r2SCAN+rVV10 predicts that K3As11 (space group Pbcn) has an electrons per atom (filled shells, K 3p) of 6.0, a band centre from the valence band top (filled shells, K 3p) of -13.98 eV, an electrons per atom (filled shells, As 4s) of 1.7, a band centre from the valence band top (filled shells, As 4s) of -10.26 eV, an electrons per atom (filled shells, As 4p) of 3.4 and a band centre from the valence band top (filled shells, As 4p) of -2.70 eV.
r2SCAN+rVV10 predicts that SrCaBi2 (space group P4/mmm) has an electrons per atom (filled shells, Bi 6s) of 1.9, a band centre from the Fermi level (filled shells, Bi 6s) of -10.77 eV, an electrons per atom (filled shells, Bi 6p) of 4.3 and a band centre from the Fermi level (filled shells, Bi 6p) of -2.26 eV.
DFT-r2SCAN predicts that MgAu2ZnGa (space group P3m1, no. 156) has an electrons per atom (filled shells, Ga 4p) of 2.8 and a band centre from the Fermi level (filled shells, Ga 4p) of -3.39 eV.
r2SCAN+rVV10 gives AgTe2Se (space group I4mm, no. 107) an electrons per atom (filled shells, Se 4p) of 4.3 and a band centre from the Fermi level (filled shells, Se 4p) of -3.67 eV.
DFT-r2SCAN gives ordered CuTe0.25Se0.25S0.5 (space group I-4, no. 82) an electrons per atom (filled shells, Cu 3d) of 9.6, a band centre from the Fermi level (filled shells, Cu 3d) of -2.73 eV, an electrons per atom (filled shells, Te 5s) of 1.8, a band centre from the Fermi level (filled shells, Te 5s) of -11.43 eV, an electrons per atom (filled shells, Te 5p) of 4.4 and a band centre from the Fermi level (filled shells, Te 5p) of -2.87 eV.
r2SCAN+rVV10 gives Hg3Ta2(SO4)F10 (space group Fdd2) an electrons per atom (filled shells, O 2p) of 4.9, a band centre from the valence band top (filled shells, O 2p) of -4.28 eV, an electrons per atom (filled shells, F 2p) of 5.5 and a band centre from the valence band top (filled shells, F 2p) of -4.38 eV.
DFT-r2SCAN predicts that trirutile ZnSb2O6 has an electrons per atom (filled shells, O 2p) of 5.1 and a band centre from the valence band top (filled shells, O 2p) of -2.77 eV.
DFT-r2SCAN gives V2Ni3Ru3 (space group Pmmm, no. 47) an electrons per atom (filled shells, V 3d) of 3.9, a band centre from the Fermi level (filled shells, V 3d) of -2.51 eV, an electrons per atom (filled shells, Ni 3d) of 8.7, a band centre from the Fermi level (filled shells, Ni 3d) of -2.30 eV, an electrons per atom (filled shells, Ru 4d) of 7.3 and a band centre from the Fermi level (filled shells, Ru 4d) of -3.13 eV.
DFT-r2SCAN predicts that Ru2WAl (space group Fm-3m, no. 225) has an electrons per atom (filled shells, Ru 4d) of 7.4, a band centre from the Fermi level (filled shells, Ru 4d) of -3.86 eV, an electrons per atom (filled shells, W 5d) of 4.7, a band centre from the Fermi level (filled shells, W 5d) of -4.35 eV, an electrons per atom (filled shells, Al 3p) of 2.2 and a band centre from the Fermi level (filled shells, Al 3p) of -4.81 eV.
DFT-r2SCAN gives EuReN3 (space group C2/c, no. 15) an electrons per atom (filled shells, Eu 5d) of 1.1, a band centre from the valence band top (filled shells, Eu 5d) of -4.46 eV, an electrons per atom (filled shells, Eu 4f) of 6.7, a band centre from the valence band top (filled shells, Eu 4f) of -0.28 eV, an electrons per atom (filled shells, Re 5d) of 4.3 and a band centre from the valence band top (filled shells, Re 5d) of -6.07 eV.
DFT-r2SCAN predicts that La11Zn4In9 (space group Cmmm, no. 65) has an electrons per atom (filled shells, La 5d) of 2.3, a band centre from the Fermi level (filled shells, La 5d) of -1.74 eV, an electrons per atom (filled shells, La 4f) of 0.1, a band centre from the Fermi level (filled shells, La 4f) of -1.06 eV, an electrons per atom (filled shells, Zn 3d) of 9.9 and a band centre from the Fermi level (filled shells, Zn 3d) of -7.43 eV.
DFT-r2SCAN predicts that Nd(OH)2Cl (space group P2_1/m, no. 11) has an electrons per atom (filled shells, Cl 3p) of 5.5 and a band centre from the valence band top (filled shells, Cl 3p) of -1.44 eV.